Simulation summary

NbPt2Be (space group P4/mmm) / r2SCAN / field gradient Vzz (Nb) -1.09 ×10²¹ V/m² / quadrupole coupling size (Nb) 8.43 MHz / highest NQR line (Nb) 1.40 MHz / field gradient Vzz (Pt) -9.28 ×10²¹ V/m² / field gradient's asymmetry (Pt) 0.00
Cr4TiTe8 (space group P-3m1) / r2SCAN with spin–orbit coupling / orbital moments (spins along c, Ti) -0.010 μB / orbital moments (spins along a, Ti) -0.012 μB